At the DFT (PBEsol) level, the (001) surface of FePd5Cu6 (space group Immm) (5.7 Å film) shows a vacuum work function of 4.98 eV.
At the DFT (PBEsol) level, a (1 1 0)-oriented surface of CaMgAuIn (space group C2/m) (4.1 Å thin film) shows a vacuum work function of 3.05 eV.
According to rMS-RPBEl, the (100) surface of La2NTe (space group P4/nmm) (9.4 Å film) has a vacuum work function of 2.17 eV.
According to WC, a (1 0 0)-oriented surface of CrP (space group I4₁md) (10.5 Å thin film) (remark: doubtful) has a vacuum work function of 4.62 eV.
At the DFT (PBEsol) level, a (1 1 0)-oriented surface of Co₂AlSi (space group Fm3̄m) (3.9 Å thin film) shows a vacuum work function of 4.96 eV.
At the HSEsol level, the (100) surface of ZrRhAg2 (space group I4/mmm) (3.8 Å film) shows a vacuum work function of 4.07 eV.
According to MVS, a slab cut parallel to the (010) plane of TiCoAl₄ (with a thickness of about 10 Å, orientation given in the ordered crystal's own axes) has a vacuum work function of 4.34 eV.
At the MS-B86bl level, a slab cut parallel to the (010) plane of TaIr₂ (≈12 Å thick, Ir → Au substitution at the outermost Ir sites) shows a vacuum work function of 4.62 eV.